DFT results

Within DFT (r2SCAN), Sc3C4 (space group P4/mnc) is found to have a formation energy of -0.55 eV per atom.

Within r2SCAN+rVV10, BaRhB (space group P4/nmm, no. 129) is found to have a formation energy of -0.47 eV per atom.

Within r2SCAN+rVV10, HgGeBr4 (space group C2/m, no. 12) is found to have a formation energy of -0.53 eV per atom.

Within r2SCAN+U, orthorhombic perovskite CaCoO3 is found to have a formation energy of -1.89 eV per atom.

Cu4FeGe2S7 (space group C2) was studied in DFT (r2SCAN), where its formation energy equals -0.45 eV per atom.

A random solid solution of CaAgxPt1−xSb (x = 0.75) (space group Pnma, no. 62) was studied in DFT (r2SCAN), where its formation energy equals -0.85 eV per atom.

Within r2SCAN+U, a random solid solution of Ni0.667Mn2.333V2O8 (space group Cmce, no. 64) is found to have a formation energy of -2.21 eV per atom.

Within r2SCAN+U, a random alloy of BaMo0.7Sn0.3(PO4)2 (space group P-1) is found to have a formation energy of -2.70 eV per atom.

LaCrTeO6 (space group P-31c, no. 163) was studied in r2SCAN+U, where its formation energy equals -2.40 eV per atom.

Within r2SCAN+rVV10, a random solid solution of InxSb1−xP (x = 0.636) (space group F-43m, no. 216) (remark: The cell didn't keep the structure that is given, since its atoms moved up to 1.6 Å from their sites, so its values are those of a distorted form) is found to have a formation energy of -0.02 eV per atom.

Ba2Ag (space group I4/mmm, no. 139) was studied in r2SCAN+rVV10, where its formation energy equals -0.16 eV per atom.

A random solid solution of (MgxMn1−x)2Si (x = 0.738) (space group Fm-3m, no. 225) was studied in DFT (r2SCAN), where its formation energy equals -0.14 eV per atom.

A random solid solution of SrWxMo1−xO4 (x = 0.9) (space group I41/a, no. 88) was studied in DFT (r2SCAN), where its formation energy equals -2.88 eV per atom.

NbV2O7 (space group Pa-3, no. 205) was studied in DFT (r2SCAN), where its formation energy equals -2.66 eV per atom.

Within r2SCAN+U, a random solid solution of TiInO3 (space group P-1, no. 2) is found to have a formation energy of -2.50 eV per atom.

Within r2SCAN+U, a random solid solution of BaMoxZr1−xO3 (x = 0.75) (space group P4/mmm, no. 123) is found to have a formation energy of -2.90 eV per atom.

strontium copper tellurate (space group I4/m, no. 87) was studied in DFT (r2SCAN), where its formation energy equals -2.02 eV per atom.

A random solid solution of SnSe1−xTex (x = 0.375) (space group Pnma, no. 62) was studied in r2SCAN+rVV10, where its formation energy equals -0.39 eV per atom.

V5SiC2 (space group I4/mcm, no. 140) was studied in DFT (r2SCAN), where its formation energy equals -0.61 eV per atom.

A random solid solution of ScxDy1−xAlO3 (x = 0.75) (space group Pnma, no. 62) was studied in DFT (r2SCAN), where its formation energy equals -3.58 eV per atom.

Within r2SCAN+rVV10, Ag2P2O5F2 (space group C2/c, no. 15) is found to have a formation energy of -1.92 eV per atom.

Within DFT (r2SCAN), a random solid solution of ZnxNi1−xO (x = 0.625) (space group P63mc, no. 186) (remark: The cell didn't keep the structure that is given, since it was strained by 4%, so its values are those of a distorted form) is found to have a formation energy of -1.33 eV per atom.

Bi2NiO6 (space group P42/mnm) was studied in r2SCAN+U, where its formation energy equals -1.06 eV per atom.

Within DFT (r2SCAN), a random solid solution of SrZrxSn1−xO3 (x = 0.875) (space group Pnma, no. 62) is found to have a formation energy of -3.46 eV per atom.

A random solid solution of LaTixRh1−xO3 (x = 0.75) (space group Pnma, no. 62) was studied in r2SCAN+U, where its formation energy equals -3.32 eV per atom.

Within DFT (r2SCAN), aragonite-type strontium carbonate is found to have a formation energy of -2.46 eV per atom. As measured, it has a formation enthalpy of -1220.1 kJ/mol (298 K).

Within r2SCAN+rVV10, a random solid solution of Zr(S1−xOx)2 (x = 0.128) (space group P-3m1, no. 164) is found to have a formation energy of -2.00 eV per atom.

A random solid solution of Cu3V1.5As0.5O8 (space group P-1, no. 2) was studied in DFT (r2SCAN), where its formation energy equals -1.55 eV per atom.

A random alloy of CuIn0.625B0.375S2 (space group I-42d) was studied in DFT (r2SCAN), where its formation energy equals -0.51 eV per atom.

Within DFT (r2SCAN), NiFe5O8 (space group R-3m, no. 166) is found to have a formation energy of -1.61 eV per atom.

Within r2SCAN+U, a random solid solution of Mg(VxAl1−x)2O4 (x = 0.25) (space group I41/amd, no. 141) is found to have a formation energy of -3.17 eV per atom.

A random solid solution of Zr1.875Rh1.125N4 (space group Pnma, no. 62) was studied in DFT (r2SCAN), where its formation energy equals -0.78 eV per atom.